Simulation summary

a mean-field microkinetic model on r²SCAN+rVV10//rev-vdW-DF2 (worse than guessing on published processes) run on thermal ALD of Ir on Ir(111) using Ir(hfac)(CO)2 followed by N2H4, doses: 10 Pa for 2 s then 100 Pa for 10 s, with 5 s purges, hfac: hexafluoroacetylacetonate (remark: this model missed its lab check; the model has no sink for the precursor's carbon, so any that stays limits growth; self-limited growth, with solid C favoured) finished: net per-cycle Ir growth at 200 °C = 0.36 atoms/nm²